formula, space group, case, theory, remark, result
Pd7Cu, Fm-3m, "neutral missing copper atom (V_Cu), 32-atom simulation cell, Pd-rich chemical potentials", PBEsol, doubtful, ΔE_f 1.26 eV
CuAuIn4, I422, -, r2SCAN, doubtful, formation energy referenced to the I4/mcm phases of AuIn2 and CuIn2 -3.751 meV/atom
Nb2Ir9Rh, P4/mmm, "neutral Rh vacancy, 48-atom cell, from the pure elements", MACE-MPA-0 (machine-learned potential), -, ΔE_f 1.41 eV
MgRhZn, I4mm, "Li substituting for Mg, 1 in 9", WC, -, DOS within ~0.4 eV of E_F 0.293 states/eV per atom
NaLiO2, P-6m2, -, OFR2, -, formation energy referenced to the P-6m2 phases of LiO and NaO 178.8 meV/atom
Li2MgZnN2 (11-20), R3m, film thickness 8.7 Å, PET-OMat-S (machine-learned potential), -, surface formation energy 1.16 J/m2
LaRhSb2, C2/m, -, TM, -, DOS within ~0.4 eV of E_F 0.744 states/eV per atom
Sr2AlGeP (010), P21/m, film thickness 8.5 Å, HISS, -, calculated direct band gap 0.746 eV